Sr(ClO$_{3}$)$_{2}$ [P2$_{1}$, No. 4] by G0W0@r2SCAN (with r2SCAN's spin-orbit coupling added) -> calculated minimum direct band gap (G0W0+SOC) 8.77 eV, calculated energy difference between the lowest direct and fundamental quasiparticle gaps (G₀W₀ including spin–orbit coupling) 0.00 eV
MgAl$_{2}$BiSbTe [P3m1, No. 156] by G0W0@r2SCAN (with r2SCAN's spin-orbit coupling added) -> calculated minimum direct band gap (G0W0+SOC) 0.89 eV, calculated energy difference between the lowest direct and fundamental quasiparticle gaps (G₀W₀ including spin–orbit coupling) 0.00 eV
SnP$_{2}$O$_{7}$ [P6$_{3}$/m, No. 176] by G0W0@r2SCAN (with r2SCAN's spin-orbit coupling added) -> calculated minimum direct band gap (G0W0+SOC) 7.98 eV, calculated energy difference between the lowest direct and fundamental quasiparticle gaps (G₀W₀ including spin–orbit coupling) 0.00 eV
Bi$_{2}$(SeO$_{3}$)$_{2}$(SeO$_{4}$) [C2/c, No. 15] by G0W0@r2SCAN (with r2SCAN's spin-orbit coupling added) -> calculated minimum direct band gap (G0W0+SOC) 5.48 eV, calculated energy difference between the lowest direct and fundamental quasiparticle gaps (G₀W₀ including spin–orbit coupling) 0.06 eV